Formula; Symmetry; System; Method; Surface energy [J/m2]
Sc2SiSe; Cmcm; (010) surface; r2SCAN; 0.3
(001) layered monoclinic germanium(IV) selenide surface; -; -; r2SCAN+D4; 0.1